First-principles data

Ca3 Fe3 N5 (P-1); r2SCAN meta-GGA; atomic volume 13 Å^3/atom